formula  space group  case  method  remark  result
orthorhombic Co₃Rh₃Pt₂  Pmm2, No. 25  -  WC  -  density of states within about 0.2 eV of the Fermi level 1.178 states/eV per atom; spin polarisation near the Fermi level -17.42 %; largest spin moment on one atom 1.926 μB
LiSeAsS  Cm  -  SCAN  -  volume 20.5 Å³/atom
C6Br4O6Ru2  C2/m  +3.6% shear strain between [100] and [010]  r²SCAN+rVV10  doubtful  hole mass (harmonic mean over directions) 5.176 m_e
trigonal Co₂Pb₃  P3̄m1, No. 164  -  r2SCAN meta-GGA  -  volume 21.6 Å³/atom
tetragonal Ba₂CoAgN  P4/mmm, No. 123  -  BEEF-vdW  -  formation energy -0.37 eV/atom
rhombohedral Zr₄VN₅  R3̄m, No. 166  -  LAK  -  calculated band gap 0.00 eV
monoclinic ordered Hf₀.₈Ti₀.₂S₀.₂Se₁.₈  Cm, No. 8  -  optB88-vdW  doubtful: the gap is so narrow that the bands may be inverted  hole mass (harmonic mean over directions) 0.233 m_e
monoclinic PdTe₅  C2/m, No. 12  +2% biaxial strain in the (001) plane, other dimensions held  HSE06 hybrid DFT  -  calculated band gap 0.00 eV
monoclinic GaSb₃S₃Te₃  Pm, No. 6  -1% uniaxial strain along [010]  r²SCAN+D3(BJ)  -  calculated band gap 0.00 eV
HgMg4S5  I-4  -  HSE06 hybrid DFT  -  density 3.274 g/cm³; mean distance to the nearest neighbour 2.458 Å; lattice constant a 9.022 Å; lattice constant c 5.710 Å; mean distance from the Mg site to its 4 nearest neighbours 2.449 Å
trigonal Mn₆SSe₄Te  P3m1, No. 156  -  GGA-PBEsol  -  magnetic moment 2.45 μB/atom
monoclinic ordered Cs₁.₅K₀.₅AgAs  Pm, No. 6  -  PET-MAD-S 1.6+D3(BJ) (machine-learned potential)  without LO-TO splitting  highest zone-center phonon 221 cm-1